First-principles data

With DFT-LDA, we obtain for a two-dimensional structure of SnHfZr₂Te₈ a work function φ of 5.42 eV.
With DFT (PBEsol), we obtain for ordered Al₀.₇₅In₀.₂₅N (space group I4/mmm) a cell volume per atom of 9.5 A^3/atom.
Calculations on AgInV2O6 (space group P4/mmm) (at 8 GPa) with DFT (PBEsol) (remark: doubtful) yield a net magnetic moment μ of 0.05 μB/atom.
With DFT (PBE), we obtain for aluminum arsenate (AlAsO₄) (space group P3₁21) (+1.5% biaxial strain parallel to (0001)) a calculated min. direct gap of 3.949 eV.
With PBE+U, we obtain for NiCaLiF₆ (space group P3̄1c) a net magnetic moment μ of 0.33 μB/atom.
Calculations on aluminum thiophosphate (AlPS₄) (space group P4̄2c) (+3% equibiaxial strain in (001), other strain components zero) with PBE+D3(BJ) yield a calculated energy gap of 2.54 eV.
With r2SCAN meta-GGA, we obtain for HfZr2N3 (space group P-3m1) (remark: doubtful: it includes the strain energy of another functional's geometry) a ΔE_f of -1.98 eV atom⁻¹.
With r2SCAN+rVV10, we obtain for TaNbMo (space group P3m1) (on the lattice of TaWMo) a calculated energy gap of 0.00 eV.
With DFT (PBEsol), we obtain for BiNaTe₂ (space group I4₁/amd) a cell volume per atom of 31.5 A^3/atom.
With DFT (PBEsol), we obtain for V₂NbTaO₁₀ (space group P4) (under uniaxial strain of +0.8% in the [001] direction) a unit cell dimension a of 6.783 Å, a cell parameter along the c axis of 4.034 Å, a ρ of 4.793 g/cm³, a mean nearest-neighbor separation of 1.737 Å, a shortest Ta–neighbor distance in the first coordination shell of 1.828 Å and a longest Ta–X distance (X = first-shell neighbor) of 2.206 Å.
Calculations on a two-dimensional structure of indium monoselenide (InSe) (biaxially strained in plane by +3%) with PBE+D3(BJ) yield a strain energy of 11.17 meV atom⁻¹ and a mean normal membrane stress (tension positive) of 1.811 N/m.
With PET-OMat-S+D3(BJ) (machine-learned potential), we obtain for ordered W₀.₅Mo₀.₅O₂ (space group Cm) a lowest optical phonon frequency at Γ (imaginary shown as negative) of 172.2 cm^-1.